First-principles data

HfWO5 (space group I4mm, No. 107) / vdW-DF-cx / electron effective mass: 0.43 m_e
ordered SnS0.75Se1.25 (space group Cm, No. 8), biaxially strained by +1% in the (100) plane / PBE+D3(BJ) (remark: doubtful) / electron effective mass: 0.29 m_e
InLi7O4 (space group C2/m, No. 12) / revPBE / electron effective mass: 0.67 m_e
MgZnSe2 (space group P-4m2), +0.5% biaxial strain in the (100) plane / LAK / electron effective mass: 0.19 m_e